First-principles data

Q: What does HSE06 give for TaPd9Ga2 (I4/mmm) (remark: doubtful: it includes the strain energy of another functional's geometry)?
A: The formation energy is -0.65 eV/atom.

Q: What does HLE16 give for Sc₂CrH₆ (No. 225) (remark: doubtful)?
A: The hole mass (harmonic mean over directions) is 4.373 m_e.

Task: estimate the PBEsol result for Sn_{In} (site 7 of 7) in In₇AsSb₆ (No. 8) (site fraction 1/21).
Answer: density of states within about 0.4 eV of the Fermi level 0.113 states/eV per atom

Task: estimate the GW (G0W0 from r2SCAN) result for SrWO₄ (No. 15).
Answer: calculated widest gap near the Fermi level 6.988 eV and calculated gap between filled and empty levels 6.988 eV

Q: What does r2SCAN give for SnSi₃C₂Ge₂ (No. 42)?
A: The formation energy is 0.35 eV/atom.

Task: estimate the HISS result for half-Heusler DyPtSb.
Answer: density of states within about 0.2 eV of the Fermi level 2.340 states/eV per atom, spin polarisation near the Fermi level -99.99 % and largest spin moment on one atom 5.002 μB

Task: estimate the HSE06 result for the (010) surface of ZnSnO3 (Pnc2) (3.9 Å film).
Answer: mean distance to the nearest neighbour 1.992 Å, distance between the film's outermost nuclei 2.505 Å and shortest distance between two atoms 1.946 Å

Task: estimate the SOGGA result for a (112̄0)-oriented surface of NaYTl₂Cl₆ (No. 148) (11.3 Å thick).
Answer: calculated smallest direct gap 3.756 eV